Computed values

- ZrSiS4 in P2/m: HISS+SOC computed E_gap 0.79 eV
- CuAl2-type AgIn2, vanadium-on-In substitution, 1 in 16: DFT-PBEsol DOS within ~0.4 eV of EF 0.460 states/eV per atom, electron spin polarization in an energy window around EF 14.52 %, total magnetic moment per cell 3.005 μ_B, largest local spin magnetic moment μ_spin 2.732 μ_B
- IrCu2 in P-3m1: DFT-r2SCAN formation enthalpy 0.05 eV/atom
- ScCoPt2 in P4/mmm: SOGGA11 magnetic moment per atom 0.41 μB per atom